DFT results

Calculations on V_Mo on the Si-terminated C11b MoSi2(112) surface (top atoms shifted to the lowest form found in the cut's own cell) with r²SCAN + transition-state theory with r²SCAN vibrations (remark: this method missed its lab check on pure metals' adatoms; its lowest form is Si vacancy plus Mo vacancy plus Si adatom; a lower path may exist; a lower form of the defect may exist; may depend on the cell's size; uses lower magnetic states in which it wasn't relaxed; this form of the face wouldn't be stable in equilibrium; may not be converged with the cell's size) yield a log10 [δ_sD_s (cm³/s)] across [11-1], 100 °C, stoichiometric compound of -83.7, a log10 [δ_sD_s (cm³/s)] across [11-1], 300 °C, stoichiometric compound of -57.0 and a log10 [δ_sD_s (cm³/s)] across [11-1], 400 °C, stoichiometric compound of -49.6.